Computed values

Formula, Space group, System, Method, Remark, Result
Ca2SCl2, #166, "freestanding sheet, 3-layer", sX-LDA, -, calculated band gap Eg 4.44 eV
L12 NbRu3, -, "rhenium substitutional on niobium, substituted fraction x = 1/8", r2SCAN meta-GGA, -, cell parameter a 3.864 angstrom; ⟨d⟩ from the doped site to its 12 NNs 2.680 angstrom; relative variation of the volume per atom -0.562 %
PdAuIn2, #225, -, r2SCAN meta-GGA, -, D(E) averaged from about 0.2 eV below to about 0.2 eV above EF 0.235 states/eV per atom; Fermi velocity averaged over the Fermi surface 12.03 10⁵ m/s
Hf3Ti3Mo2N8, #10, -, SOGGA, -, formation enthalpy -1.54 eV per atom
MgBeZnTe3, #156, "(11-20) facet, film thickness 4.2 Å", MS0, -, electron affinity (EA) 3.40 eV
Hf5Ge3, P63/mcm, "Pb substituting for Hf (8-fold site), 1 in 20", rSCAN, -, D(E) averaged from about 0.4 eV below to about 0.4 eV above EF 0.495 states/eV per atom
CuWO4, #14, "(001) facet, film thickness 7.9 Å", HSE06 hybrid DFT, not the ground state, electron affinity (EA) 4.95 eV
Y5AsSb4, I4/mmm, -, DFT-LDA, -, D(E) averaged from about 0.2 eV below to about 0.2 eV above EF 0.136 states/eV per atom
SrCuSn2, #63, "(001) facet, film thickness 9.0 Å", DFT (PBEsol), -, γ_surf 0.76 J/m^2
Ca6SeTe5, C2/m, -, HSE06 hybrid DFT, -, cell parameter a 7.730 angstrom; b 13.38 angstrom; lattice constant c 7.724 angstrom; ρ 4.222 g cm⁻³; mean NN distance 3.097 angstrom; β (conventional cell) 109.5 °
Pd4AgSn, #12, "(100) facet, film thickness 8.4 Å", HSE06 hybrid DFT, -, work function Φ 4.43 eV
HfSe4, #124, -, HSE06 hybrid DFT, -, D(E) averaged from about 0.4 eV below to about 0.4 eV above EF 0.080 states/eV per atom